Calculated properties

r2SCAN meta-GGA gives Sn3PS4F3 [R3] a mean on site force constant (Sn) of 121 N/m, a mean on site force constant (P) of 360 N/m, a mean on site force constant (S) of 140 N/m and a mean on site force constant (F) of 77 N/m.
r²SCAN+rVV10 gives CuCr2Te4 [Fd-3m] a mean on site force constant (Cu) of 88 N/m, a mean on site force constant (Cr) of 136 N/m and a mean on site force constant (Te) of 118 N/m.
r²SCAN+rVV10 gives Sb4Te3 [R-3m] a mean on site force constant (Sb) of 77 N/m and a mean on site force constant (Te) of 64 N/m.
r²SCAN+rVV10 predicts that 6H-MgRbCl3 [P6_3/mmc] has a mean on site force constant (Rb) of 21 N/m, a mean on site force constant (Mg) of 97 N/m and a mean on site force constant (Cl) of 61 N/m.